First-principles data

Q: What does SCAN give for HfGeO4 (hafnium germanate) (space group P-4m2) (remark: doubtful)?
A: The harmonic mean of the directional hole effective masses is 1.626 mₑ.

Task: estimate the PBEsol result for cubic zirconium dioxide.
Answer: harmonic mean of the directional hole effective masses 0.709 mₑ